{"formula": "LiNbO3-type ZnTiO3", "sg": "R3c, #161", "case": "C substitutional on Zn, 1 in every 8 substituted", "xc": "r2SCAN", "substitution energy [eV]": 5.19}
{"formula": "rhombohedral Hf2NbMoC4", "sg": "R3m, #160", "xc": "r2SCAN+D3(BJ)+SOC", "density of electronic states g(E) within roughly 0.2 eV on either side of the Fermi level [states/eV per atom]": 0.300}
{"formula": "hcp Co", "case": "(0001) facet, d_slab = 9.9 Å", "xc": "HSE06", "remark": "doubtful: the cells may be in different spin or electronic states, so their differences needn't come from the stated change", "net magnetization [Bohr magnetons per atom]": 1.84}
{"formula": "tetragonal Ca2Zn4InGa3", "sg": "P-4m2, #115", "case": "neutral Zn vacancy (site 3 of 3), 30 atoms per supercell", "xc": "r2SCAN", "mean outward relaxation of the nearest neighbours around the defect [angstrom]": -0.101, "largest atomic shift in the host crystal [angstrom]": 0.335}
{"formula": "tetragonal BeCu2SiS4", "sg": "I-42m, #121", "xc": "HSE06", "calculated widest band gap in the vicinity of the Fermi level [eV]": 2.756, "calculated HOMO-LUMO energy gap ΔEHL [eV]": 2.756}
{"formula": "CN", "sg": "Pnnm", "case": "(010) surface, 13.2 Å film", "xc": "PBEsol", "E_surf [J/m^2]": 2.11}
{"formula": "Ca", "case": "(0001)-oriented film, ~13 Å thick", "xc": "HISS+SOC", "density of electronic states g(E) within roughly 0.2 eV on either side of the Fermi level [states/eV per atom]": 0.956}
{"formula": "orthorhombic TiMoAl2", "sg": "Imm2, #44", "xc": "PBEsol", "formation enthalpy [eV/atom]": -0.27}
{"formula": "monoclinic Sc6Pd5In", "sg": "C2/m, #12", "case": "neutral Pd vacancy (site 3 of 3), 24 atoms per supercell", "xc": "r2SCAN+SOC", "density of electronic states g(E) within roughly 0.4 eV on either side of the Fermi level [states/eV per atom]": 0.667}
{"formula": "tetragonal HfV2WO10", "sg": "P4, #75", "case": "neutral O vacancy (next to 1 V), 28 atoms per supercell", "xc": "r2SCAN", "largest atomic shift in the host crystal [angstrom]": 1.024}
{"formula": "ScSbSe3", "case": "Ge substitutional on Sb in a sheet, 1 in every 4 substituted", "xc": "LDA", "calculated widest band gap in the vicinity of the Fermi level [eV]": 0.609, "calculated HOMO-LUMO energy gap ΔEHL [eV]": 0.000}
{"formula": "orthorhombic Sc2Te3", "sg": "Fddd, #70", "case": "(100) facet, d_slab = 8.1 Å", "xc": "HSEsol", "calculated minimum direct energy gap [eV]": 1.213}
{"formula": "orthorhombic BeSiN2", "case": "S substitutional on N (site 2 of 2), 1 in every 32 substituted", "xc": "HLE16", "calculated widest band gap in the vicinity of the Fermi level [eV]": 3.471, "calculated HOMO-LUMO energy gap ΔEHL [eV]": 2.109}
{"formula": "Sc3O", "sg": "R-3c", "xc": "PBEsol", "density of electronic states g(E) within roughly 0.4 eV on either side of the Fermi level [states/eV per atom]": 1.103}
{"formula": "tetragonal MoPt2Ag", "sg": "P4/mmm, #123", "case": "(110) facet, d_slab = 3.9 Å", "xc": "HISS+SOC", "remark": "doubtful", "density of electronic states g(E) within roughly 0.2 eV on either side of the Fermi level [states/eV per atom]": 0.612}
{"formula": "TaVCrC2", "sg": "R3m", "xc": "PET-OMat-S (machine-learned potential)", "G_Hill [GPa]": 112.6, "E_Hill [GPa]": 292.8, "elastic stiffness coefficient c11 [GPa]": 438.2, "elastic stiffness coefficient c12 [GPa]": 129.2, "elastic stiffness coefficient c13 [GPa]": 163.5, "elastic stiffness coefficient c33 [GPa]": 414.4}
{"formula": "tetragonal Sc2VIr5B2", "sg": "P4/mbm, #127", "case": "Al substitutional on B, 1 in every 8 substituted", "xc": "r2SCAN", "density of electronic states g(E) within roughly 0.4 eV on either side of the Fermi level [states/eV per atom]": 0.409, "spin polarization P close to the Fermi level [%]": 23.49, "maximum atom-resolved spin moment [Bohr magnetons]": 0.634}
{"formula": "orthorhombic LaYO3", "sg": "Pnma", "case": "Pb substituting for Y, 1 in 8", "xc": "r2SCAN+rVV10", "total magnetic moment per cell [Bohr magnetons]": 1, "maximum atom-resolved spin moment [Bohr magnetons]": 0.209}
{"formula": "tetragonal AgCu6", "sg": "I4/mmm, #139", "xc": "WC", "density of electronic states g(E) within roughly 0.4 eV on either side of the Fermi level [states/eV per atom]": 0.287}
{"formula": "tetragonal SrTaNO2", "sg": "I4cm, #108", "case": "neutral O vacancy, 40-atom supercell, referenced to the pure elements", "xc": "HSE06", "remark": "doubtful: it includes the strain energy of another functional's geometry", "defect formation enthalpy ΔHf [eV]": 6.25}
{"formula": "tetragonal CrIr2Rh", "sg": "I-4m2, #119", "case": "neutral Ir vacancy (site 1 of 2), 32-atom supercell, referenced to the pure elements", "xc": "r2SCAN", "defect formation enthalpy ΔHf [eV]": 2.22}
{"formula": "tetragonal HfZrPd12In2", "sg": "I4/mmm, #139", "xc": "AM05", "remark": "doubtful: it includes the strain energy of another functional's geometry", "formation enthalpy [eV/atom]": -0.70}
{"formula": "tetragonal Cs2CuBrCl6", "sg": "I4/mmm, #139", "case": "(100) facet, d_slab = 7.5 Å", "xc": "LDA", "ionisation energy [eV]": 6.75}
{"formula": "rhombohedral CoPdSi4", "sg": "R-3m, #166", "case": "(11-20) facet, d_slab = 7.7 Å", "xc": "GAM", "density of electronic states g(E) within roughly 0.2 eV on either side of the Fermi level [states/eV per atom]": 0.417}